Simulation summary

Formula  Case  Theory  Bond length averaged over the stretching bonds [Å]  Interatomic force constant along the bond axis, from the Cartesian Hessian [eV/Å²]
(101)-oriented alpha-cristobalite SiO2 with 4.9 Q3 Si-OH surface sites per nm²  band of the O-H stretch of OH bonded to Hf (the lower in wavenumber of 2 such; one mode per cell) at the reacting site before the step O-HfCl(OH)2* + H2O → O-Hf(OH)3* + HCl (earlier: HfCl4 binds at O-H and loses Cl as HCl, then H2O replaces the grafted group's Cl with OH, releasing HCl (twice)), 1.6 nm² cell  r²SCAN+rVV10  0.962  49.6